Calculated properties

Within r2SCAN, SnGe5Si (R-3m) is found to have a crystallographic density Dx of 5.02 g/cm3, a decomposition energy ΔEd (compound minus competing phases) of 51 meV per atom, an atomisation energy per atom of 3.85 eV/atom and a Fermi-level density of states of 0.01 per eV per atom.
Ba₃ScInN₄ (Pnna, orthorhombic) was studied in r2SCAN+rVV10, where its atomic volume equals 20.0 A^3/atom.
LaHfNbO₅ (Pca2₁, orthorhombic) was studied in r2SCAN+rVV10, where its crystallographic density Dx equals 7.56 g/cm3, its decomposition energy ΔEd (compound minus competing phases) equals 43 meV per atom and its atomisation energy per atom equals 7.48 eV/atom.
BaNb2Ni (P4bm) was studied in r2SCAN, where its E_f equals -0.05 eV/atom.
Within r2SCAN, a (100)-oriented surface of WOs (Pmma, orthorhombic) is found to have a surface energy σ of 2.70 J m⁻².
Within r2SCAN+rVV10, Co₂B₂O₃Se₃ (P3, trigonal) is found to have a crystallographic density Dx of 4.77 g/cm3, a decomposition energy ΔEd (compound minus competing phases) of 78 meV per atom, an atomisation energy per atom of 5.31 eV/atom and a Fermi-level density of states of 0.16 per eV per atom.
Pb₃CdZn₂O₆(OH)₆ (P2₁/c, monoclinic) was studied in r2SCAN+rVV10, where its bulk modulus equals 131 GPa.
Within r2SCAN, K₃PdO₂ (Pnma, orthorhombic) is found to have a crystallographic density Dx of 3.20 g/cm3, a decomposition energy ΔEd (compound minus competing phases) of 35 meV per atom and an atomisation energy per atom of 3.10 eV/atom.